{"formula": "one Au adatom on free-standing monolayer 1H-MoS2 with three vacant S columns around one ring", "xc": "r2SCAN+rVV10", "remark": "this method missed its lab check", "E_b at the lowest-energy site, relative to the free atom (positive = bound) [eV]": 4.20, "transition-state energy for penetration relative to the free atom [eV]": -2.70, "energy at the most stable site relative to bulk Au [eV]": -0.38, "transition-state energy of through-layer migration, bulk gold as reference [eV]": 1.12, "energy of the most strongly bound site measured from the adatom state on the pristine sheet [eV]": -3.16, "energy change from an adatom on the pristine sheet to the transition state for crossing the sheet [eV]": -1.65}
{"formula": "amorphous InGaZnO4 of low density (4.75 g/cm³)", "case": "O atom (bonded to 2 In and 1 Zn; to 2 In and 2 Zn without the defect; 2.31 Å from the defect) at an O vacancy (charge +2; the missing O was bonded to 2 In and 1 Ga; nearest metals In at 2.1 Å, In at 2.3 Å, Ga at 2.7 Å, Ga at 3.3 Å and Ga at 3.9 Å)", "xc": "LAK on r2SCAN geometries", "remark": "such values missed their lab check; a learned potential made the glass", "¹⁷O quadrupole coupling C_Q (eQV_zz/h) [MHz]": 3.65}
{"formula": "amorphous Ta2O5 with 4.7 OH per nm²", "case": "reaction [C5H7O2]* + HfCl4 → Cl* + [C5H7O2]HfCl3* at a full inhibitor layer of acetylacetone (enol) (bound by Hacac + OH* → C5H7O2* + H2O; 3.1 per nm²), less one molecule per cell,, 1.27 nm² cell", "xc": "r2SCAN+rVV10", "remark": "not checked against measurements; one patch of a glass that a learned potential made; the slab has a lower form", "adsorbed-product state energy with respect to the isolated reactants [eV]": -0.95}
{"formula": "single C-for-Si substitution 5.4 Å under the terminating Sc plane of ScSi(010)", "case": "axes c < a < b", "xc": "RPBE on rescaled rev-vdW-DF2 geometries", "remark": "the same calculation in rev-vdW-DF2 missed its lab check on pure metals; run without spin, though it may be magnetic", "formation energy of substitutional C at the Si site with respect to CH4(g) − 2 H2(g) and Si(s) [eV]": 3.67}
{"formula": "wurtzite GaN", "sg": "P63mc", "case": "As on N's site, charge +1, spin 1/2, about C1 symmetry, nucleus: Ga with 4 N at 1.96 to 1.97 Å, 3.27 Å from the atom with the most spin", "xc": "PBEsol on HSE06 geometries", "integrated spin magnetization in the atom's Voronoi volume [electrons]": 0.000}
{"formula": "zincblende Si0.5Ge0.5", "sg": "#216", "case": "vacancy on the silicon sublattice, an ordered alloy, in its lowest form at each charge", "xc": "HSE06 hybrid DFT", "remark": "the spin is unsure; not checked against measurements", "(0/-1) charge transition level above the VBM at -1.5% hydrostatic volume change [eV]": 0.536, "(0/-1) charge transition level above the VBM at +1.5% hydrostatic volume change [eV]": 0.439, "charge transition level ε(0/-1) relative to the VBM at +2% biaxial strain in the (001) plane, most favorable defect orientation [eV]": 0.355, "Fermi level above E_V at which the stable charge state changes between 0 and -1, for the lowest-energy defect orientation at -1% strain under uniaxial stress along [110] [eV]": 0.524, "Fermi level above E_V at which the stable charge state changes between 0 and -1, for the lowest-energy defect orientation at +1% strain under uniaxial stress along [110] [eV]": 0.455}
{"formula": "gaseous InH(NiPr2)", "case": "name: (diisopropylamido)hydridoindium", "xc": "ωB97M-V//ωB97X-D3(BJ)", "remark": "not checked against measurements", "adiabatic electron affinity [eV]": 1.68}
{"formula": "the reaction CH3CH2OH* → CH3CHOH* + H* on Mo(110)", "xc": "optB88-vdW//rev-vdW-DF2", "remark": "not checked against measurements", "ΔE of reaction with adsorbates at infinite separation [eV]": -0.39}
{"formula": "amorphous Ga-Zn-O with Ga:Zn = 1:2", "case": "O atom (bonded to 1 Ga and 3 Zn; 2.63 Å from the defect) at an O vacancy holding two H (charge +2; as one H on metal and a hydroxyl; the missing O was bonded to 1 Ga and 3 Zn; nearest metals Ga at 1.9 Å, Zn at 1.9 Å, Zn at 2.1 Å, Zn at 2.8 Å and Zn at 3.3 Å)", "xc": "r2SCAN meta-GGA", "remark": "such values missed their lab check; a learned potential made the glass", "¹⁷O quadrupole coupling C_Q (eQV_zz/h) [MHz]": -2.22, "electric field gradient asymmetry parameter": 0.70}
{"formula": "amorphous Si3N4 with 4.3 NH2 and 4.3 NH per nm²", "case": "F atom (bonded to Si of the surface; accepting an H bond from F) of reacted NF3 (split into N2 (with N from the slab, with no bond to the surface), 2 × F (on Si) and HF (with H from the slab, with no bond to the surface)), coverage 0.86 per nm²", "xc": "PBEsol ΔSCF on r2SCAN+rVV10 geometries", "remark": "its lab check passed, but had no case like this; one small patch, and a learned potential made the glass; the surface is metastable, as it has a lower form; other products may be lower", "BE(F 1s) relative to E_vac of the surface prior to adsorption (single-line experimental calibration) [eV]": 689.14}
{"formula": "gas-phase dissociative ionization e⁻ + Ti(CF3)(OMe)3 → Ti(OMe)3⁺ + CF3 + 2 e⁻", "xc": "PBE0-D3(BJ)//ωB97X-D3(BJ)", "remark": "not checked against measurements", "thermochemical threshold E_th(0 K) [eV]": 9.10}
{"formula": "Nb", "sg": "#229", "case": "copper substitutional", "xc": "r2SCAN meta-GGA", "Bader charge on Cu [e]": -0.87, "local magnetic moment on Cu [μ_B]": 0.0, "trace of the relaxation volume tensor [Å^3]": -5.8, "d_min(Cu-Nb) [angstrom]": 2.85}